Simulation summary

Calculations on an overlayer of CH3O on Si-terminated CoSi2(111) (1.12 nm² of surface per periodic cell) with optB88-vdW//rev-vdW-DF2 (remark: not checked against measurements; the surface itself rearranges; at best metastable in rev-vdW-DF2; may be far too high, as forms that rebuild the surface were set aside) yield a Ē_f per adsorbate (θ = 13.5 nm⁻², zero of energy: CH4(g), H2O(g), H2(g)) of 1.01 eV.
Calculations on layer of I adatoms on the Al-terminated (001) surface of θ-phase CuAl2 (1.46 nm² of surface per periodic cell) with r²SCAN+rVV10//rev-vdW-DF2 (remark: not checked against measurements; the surface itself rearranges) yield an average formation energy per adsorbate at a coverage of 7.5 nm⁻², relative to gas-phase I2 of -1.50 eV and an average formation energy per adsorbate at a coverage of 8.2 nm⁻², relative to gas-phase I2 of -1.42 eV.
With rev-vdW-DF2, we obtain for an adlayer of SiF on Si/Ti-terminated C54-TiSi2(131) (axes a < b < c) (1.11 nm² cell) (remark: not checked against measurements) a Ē_f per adsorbate (θ = 3.6 nm⁻², zero of energy: HF(g), SiH4(g), H2(g)) of -1.82 eV, a Ē_f per adsorbate (θ = 5.4 nm⁻², zero of energy: HF(g), SiH4(g), H2(g)) of -1.77 eV, a Ē_f per adsorbate (θ = 7.2 nm⁻², zero of energy: HF(g), SiH4(g), H2(g)) of -1.65 eV, a Ē_f per adsorbate (θ = 9.0 nm⁻², zero of energy: HF(g), SiH4(g), H2(g)) of -1.58 eV, a Ē_f per adsorbate (θ = 10.9 nm⁻², zero of energy: HF(g), SiH4(g), H2(g)) of -1.47 eV and a Ē_f per adsorbate (θ = 12.7 nm⁻², zero of energy: HF(g), SiH4(g), H2(g)) of -1.34 eV.
Calculations on an overlayer of OH on Si-terminated TaSi2(10-12) (1.53 nm² of surface per periodic cell) with rev-vdW-DF2 (remark: not checked against measurements; the surface itself rearranges) yield an adlayer formation energy per adsorbate at 3.9/nm², with gaseous H2O and H2 as reference states of -1.11 eV, an adlayer formation energy per adsorbate at 5.9/nm², with gaseous H2O and H2 as reference states of -1.11 eV, an adlayer formation energy per adsorbate at 7.9/nm², with gaseous H2O and H2 as reference states of -1.08 eV, an adlayer formation energy per adsorbate at 9.8/nm², with gaseous H2O and H2 as reference states of -1.04 eV and an adlayer formation energy per adsorbate at 11.8/nm², with gaseous H2O and H2 as reference states of -1.03 eV.
With RPBE//rev-vdW-DF2, we obtain for surface-bound CHC on the (211) facet of iridium (1.09 nm² of surface per periodic cell) an adlayer formation energy per adsorbate at 0.9/nm², with gaseous CH4 and H2 as reference states of 2.25 eV, an adlayer formation energy per adsorbate at 2.7/nm², with gaseous CH4 and H2 as reference states of 2.26 eV, an adlayer formation energy per adsorbate at 3.7/nm², with gaseous CH4 and H2 as reference states of 2.51 eV, an adlayer formation energy per adsorbate at 5.5/nm², with gaseous CH4 and H2 as reference states of 2.77 eV, an adlayer formation energy per adsorbate at 6.4/nm², with gaseous CH4 and H2 as reference states of 3.00 eV and an adlayer formation energy per adsorbate at 7.3/nm², with gaseous CH4 and H2 as reference states of 3.19 eV.
With optB88-vdW//rev-vdW-DF2, we obtain for an overlayer of OH on Si-terminated NbSi2(10-12) (1.53 nm² of surface per periodic cell) (remark: not checked against measurements; the surface itself rearranges) an adlayer formation energy per adsorbate at 7.8/nm², with gaseous H2O and H2 as reference states of -1.17 eV, an adlayer formation energy per adsorbate at 9.8/nm², with gaseous H2O and H2 as reference states of -1.18 eV, an adlayer formation energy per adsorbate at 11.7/nm², with gaseous H2O and H2 as reference states of -1.15 eV and an adlayer formation energy per adsorbate at 13.7/nm², with gaseous H2O and H2 as reference states of -1.14 eV.
With RPBE//rev-vdW-DF2, we obtain for surface-bound OH on the (111) facet of molybdenum (1.2 nm² of surface per periodic cell) an adlayer formation energy per adsorbate at 0.8/nm², with gaseous H2O and H2 as reference states of -0.88 eV, an adlayer formation energy per adsorbate at 3.3/nm², with gaseous H2O and H2 as reference states of -1.02 eV, an adlayer formation energy per adsorbate at 5.8/nm², with gaseous H2O and H2 as reference states of -0.97 eV, an adlayer formation energy per adsorbate at 7.5/nm², with gaseous H2O and H2 as reference states of -0.99 eV, an adlayer formation energy per adsorbate at 9.2/nm², with gaseous H2O and H2 as reference states of -0.92 eV and an adlayer formation energy per adsorbate at 11.6/nm², with gaseous H2O and H2 as reference states of -0.71 eV.
Calculations on adsorbed CH3O on the Si-terminated (112) surface of tetragonal MoSi2 (1.24 nm² of surface per periodic cell) with optB88-vdW//rev-vdW-DF2 (remark: not checked against measurements; the surface itself rearranges; may be far too high, as forms that rebuild the surface were set aside) yield a Ē_f per adsorbate (θ = 10.5 nm⁻², zero of energy: CH4(g), H2O(g), H2(g)) of 0.15 eV, a Ē_f per adsorbate (θ = 11.3 nm⁻², zero of energy: CH4(g), H2O(g), H2(g)) of 0.30 eV and a Ē_f per adsorbate (θ = 12.9 nm⁻², zero of energy: CH4(g), H2O(g), H2(g)) of 0.79 eV.
With rev-vdW-DF2, we obtain for CHC on NiSi(111) with mixed Ni/Si termination (1.16 nm² of surface per periodic cell) (remark: not checked against measurements; the surface itself rearranges; at best metastable in rev-vdW-DF2) an adlayer formation energy per adsorbate at 8.6/nm², with gaseous CH4 and H2 as reference states of 3.52 eV.
With RPBE//rev-vdW-DF2, we obtain for an adlayer of RuCp on Al-terminated RuAl(100) (1.07 nm² cell) (remark: not checked against measurements; at best metastable in rev-vdW-DF2; a forced packing, past saturation) an average formation energy per adsorbate at a coverage of 4.7 nm⁻², relative to bulk Ru and gas-phase CH4 and H2 of 7.34 eV.
With optB88-vdW//rev-vdW-DF2, we obtain for acac-covered RhAl(110) with Al/Rh termination (1.77 nm² cell, acac: acetylacetonate) (remark: not checked against measurements) a Ē_f per adsorbate (θ = 4.0 nm⁻², zero of energy: CH4(g), H2O(g), H2(g)) of 4.14 eV and a Ē_f per adsorbate (θ = 4.5 nm⁻², zero of energy: CH4(g), H2O(g), H2(g)) of 4.26 eV.
With optB88-vdW//rev-vdW-DF2, we obtain for F/Rh(211) adlayer system with atomic F (1.07 nm² of surface per periodic cell) (remark: the surface itself rearranges; may be far too high, as forms that rebuild the surface were set aside) an average formation energy per adsorbate at a coverage of 22.5 nm⁻², relative to gas-phase F2 of -2.04 eV.
With rev-vdW-DF2, we obtain for an adlayer of PtCp on Si-terminated PtSi(011) (axes b < a < c) (1.58 nm² of surface per periodic cell) (remark: not checked against measurements) an average formation energy per adsorbate at a coverage of 0.6 nm⁻², relative to bulk Pt and gas-phase CH4 and H2 of 5.09 eV, an average formation energy per adsorbate at a coverage of 1.9 nm⁻², relative to bulk Pt and gas-phase CH4 and H2 of 5.02 eV, an average formation energy per adsorbate at a coverage of 2.5 nm⁻², relative to bulk Pt and gas-phase CH4 and H2 of 5.09 eV, an average formation energy per adsorbate at a coverage of 3.2 nm⁻², relative to bulk Pt and gas-phase CH4 and H2 of 5.13 eV and an average formation energy per adsorbate at a coverage of 5.1 nm⁻², relative to bulk Pt and gas-phase CH4 and H2 of 5.64 eV.
With rev-vdW-DF2, we obtain for a layer of Ru adatoms on the Ru(10-15) surface (1.35 nm² of surface per periodic cell) (remark: not checked against measurements; lies above a mixture of thinner and denser layers in rev-vdW-DF2) an average formation energy per adsorbate at a coverage of 3.0 nm⁻², relative to bulk Ru of 0.07 eV, an average formation energy per adsorbate at a coverage of 11.8 nm⁻², relative to bulk Ru of 0.06 eV and an average formation energy per adsorbate at a coverage of 14.8 nm⁻², relative to bulk Ru of 0.07 eV.
With r²SCAN+rVV10//rev-vdW-DF2, we obtain for a layer of adsorbed NH2 on β-Mo2N(001) with mixed Mo/N termination (1.08 nm² of surface per periodic cell) (remark: not checked against measurements) an adlayer formation energy per adsorbate at 10.2/nm², with gaseous NH3 and H2 as reference states of -0.90 eV, an adlayer formation energy per adsorbate at 11.1/nm², with gaseous NH3 and H2 as reference states of -0.81 eV and an adlayer formation energy per adsorbate at 12.0/nm², with gaseous NH3 and H2 as reference states of -0.69 eV.
Calculations on an adlayer of CH3C on W(110) (1.14 nm² cell) with RPBE//rev-vdW-DF2 (remark: the surface itself rearranges; at best metastable in rev-vdW-DF2; a forced packing, past saturation) yield an adlayer formation energy per adsorbate at 12.3/nm², with gaseous CH4 and H2 as reference states of 2.99 eV.
Calculations on an adlayer of dmap on Cu(111) (0.9 nm² cell, dmap: 1-dimethylamino-2-propoxide) with optB88-vdW//rev-vdW-DF2 (remark: not checked against measurements; the surface itself rearranges; at best metastable in rev-vdW-DF2; a forced packing, past saturation) yield a mean formation energy per adsorbate at 5.5 per nm², referenced to CH4(g), H2O(g), NH3(g) and H2(g) of 5.07 eV.
Calculations on the NH2 adlayer on the Si-terminated RhSi(011) surface (MnP-type structure, axes b < a < c) (1.58 nm² of surface per periodic cell) with RPBE//rev-vdW-DF2 (remark: not checked against measurements) yield an adlayer formation energy per adsorbate at 0.6/nm², with gaseous NH3 and H2 as reference states of -0.57 eV, an adlayer formation energy per adsorbate at 2.5/nm², with gaseous NH3 and H2 as reference states of -0.46 eV and an adlayer formation energy per adsorbate at 5.1/nm², with gaseous NH3 and H2 as reference states of -0.45 eV.
Calculations on the OH* adlayer on Sc–Si-terminated ScSi(010) (axis lengths c < a < b) (1.16 nm² of surface per periodic cell) with optB88-vdW//rev-vdW-DF2 (remark: not checked against measurements; lies above a mixture of thinner and denser layers in rev-vdW-DF2) yield an adlayer formation energy per adsorbate at 5.2/nm², with gaseous H2O and H2 as reference states of -1.82 eV.
With optB88-vdW//rev-vdW-DF2, we obtain for an adlayer of CH3C on N/Ti-terminated TiN(100) (1.07 nm² cell) (remark: not checked against measurements) an adlayer formation energy per adsorbate at 0.9/nm², with gaseous CH4 and H2 as reference states of 2.94 eV, an adlayer formation energy per adsorbate at 1.9/nm², with gaseous CH4 and H2 as reference states of 2.94 eV, an adlayer formation energy per adsorbate at 3.7/nm², with gaseous CH4 and H2 as reference states of 2.92 eV, an adlayer formation energy per adsorbate at 4.7/nm², with gaseous CH4 and H2 as reference states of 2.94 eV, an adlayer formation energy per adsorbate at 5.6/nm², with gaseous CH4 and H2 as reference states of 2.94 eV and an adlayer formation energy per adsorbate at 6.5/nm², with gaseous CH4 and H2 as reference states of 2.99 eV.
With optB88-vdW//rev-vdW-DF2, we obtain for Ti overlayer of adatoms on Al-terminated Al3Ti(110) (1.4 nm² of surface per periodic cell) (remark: not checked against measurements; the surface itself rearranges; the program warned about an electronic state) an average formation energy per adsorbate at a coverage of 17.1 nm⁻², relative to bulk Ti of 0.27 eV and an average formation energy per adsorbate at a coverage of 17.9 nm⁻², relative to bulk Ti of 0.27 eV.
Calculations on an adlayer of CH on Si-terminated Mo5Si3(110) (1.01 nm² cell) with rev-vdW-DF2 (remark: not checked against measurements) yield an adlayer formation energy per adsorbate at 1.0/nm², with gaseous CH4 and H2 as reference states of 0.95 eV, an adlayer formation energy per adsorbate at 4.0/nm², with gaseous CH4 and H2 as reference states of 0.99 eV, an adlayer formation energy per adsorbate at 6.0/nm², with gaseous CH4 and H2 as reference states of 1.02 eV and an adlayer formation energy per adsorbate at 8.0/nm², with gaseous CH4 and H2 as reference states of 1.19 eV.
Calculations on an adlayer of CoCp on Co/Si-terminated CoSi(100) (1.17 nm² of surface per periodic cell) with RPBE//rev-vdW-DF2 (remark: not checked against measurements; may include the slab's own magnetism) yield an average formation energy per adsorbate at a coverage of 3.4 nm⁻², relative to bulk Co and gas-phase CH4 and H2 of 6.32 eV.
Calculations on an overlayer of CH3O on Si-terminated NiSi2(111) (1.15 nm² of surface per periodic cell) with r²SCAN+rVV10//rev-vdW-DF2 (remark: not checked against measurements; the surface itself rearranges) yield a Ē_f per adsorbate (θ = 8.7 nm⁻², zero of energy: CH4(g), H2O(g), H2(g)) of 0.18 eV and a Ē_f per adsorbate (θ = 9.5 nm⁻², zero of energy: CH4(g), H2O(g), H2(g)) of 0.27 eV.
Calculations on adsorbed SiH3 on the Si-terminated (112) surface of tetragonal WSi2 (1.24 nm² of surface per periodic cell) with RPBE//rev-vdW-DF2 (remark: not checked against measurements; the surface itself rearranges) yield an adlayer formation energy per adsorbate at 8.0/nm², with gaseous SiH4 and H2 as reference states of 0.20 eV.
Calculations on an adlayer of (CH3)3CN on Si-terminated Mo3Si(110) (1.35 nm² cell) with rev-vdW-DF2 (remark: not checked against measurements) yield a Ē_f per adsorbate (θ = 0.7 nm⁻², zero of energy: CH4(g), NH3(g), H2(g)) of 1.81 eV, a Ē_f per adsorbate (θ = 1.5 nm⁻², zero of energy: CH4(g), NH3(g), H2(g)) of 1.80 eV, a Ē_f per adsorbate (θ = 2.2 nm⁻², zero of energy: CH4(g), NH3(g), H2(g)) of 1.80 eV, a Ē_f per adsorbate (θ = 3.0 nm⁻², zero of energy: CH4(g), NH3(g), H2(g)) of 1.95 eV and a Ē_f per adsorbate (θ = 3.7 nm⁻², zero of energy: CH4(g), NH3(g), H2(g)) of 2.42 eV.
Calculations on Si-terminated TiSi(210) (lattice parameters b < c < a) covered with atomic fluorine (0.97 nm² of surface per periodic cell) with r²SCAN+rVV10//rev-vdW-DF2 (remark: not checked against measurements; the surface itself rearranges; at best metastable in rev-vdW-DF2; may be far too high, as forms that rebuild the surface were set aside) yield an average formation energy per adsorbate at a coverage of 18.5 nm⁻², relative to gas-phase F2 of -3.79 eV.
With r²SCAN+rVV10//rev-vdW-DF2, we obtain for an adlayer of Cp on Al/Co-terminated CoAl(110) (1.6 nm² cell) (remark: not checked against measurements; a forced packing, past saturation; the slab's lower magnetic state isn't used) an adlayer formation energy per adsorbate at 5.0/nm², with gaseous CH4 and H2 as reference states of 6.18 eV.
With optB88-vdW//rev-vdW-DF2, we obtain for H/HfN(100) adlayer system with atomic H on the mixed Hf/N termination (1.03 nm² of surface per periodic cell) (remark: not checked against measurements; lies above a mixture of thinner and denser layers in rev-vdW-DF2; the program warned about an electronic state) an average formation energy per adsorbate at a coverage of 7.8 nm⁻², relative to gas-phase H2 of -0.27 eV.
Calculations on F/IrAl(110) adlayer system with atomic F on the mixed Al/Ir termination (1.02 nm² of surface per periodic cell) with optB88-vdW//rev-vdW-DF2 (remark: not checked against measurements; the surface itself rearranges; may be far too high, as forms that rebuild the surface were set aside) yield an average formation energy per adsorbate at a coverage of 11.7 nm⁻², relative to gas-phase F2 of -3.57 eV and an average formation energy per adsorbate at a coverage of 13.7 nm⁻², relative to gas-phase F2 of -3.58 eV.
Calculations on C/γ-TiAl(110) (Al-terminated) (1.37 nm² of surface per periodic cell) with r²SCAN+rVV10//rev-vdW-DF2 (remark: not checked against measurements; the surface itself rearranges; at best metastable in rev-vdW-DF2; lies above a mixture of thinner and denser layers in rev-vdW-DF2; the slab's lower magnetic state isn't used) yield an adlayer formation energy per adsorbate at 8.8/nm², with gaseous CH4 and H2 as reference states of 1.51 eV.
With r²SCAN+rVV10//rev-vdW-DF2, we obtain for an adlayer of OH on Al-terminated Al3Ta(110) (1.4 nm² cell) (remark: not checked against measurements; the surface itself rearranges; at best metastable in rev-vdW-DF2; lies above a mixture of thinner and denser layers in rev-vdW-DF2; may be far too high, as forms that rebuild the surface were set aside) an adlayer formation energy per adsorbate at 17.2/nm², with gaseous H2O and H2 as reference states of -1.31 eV.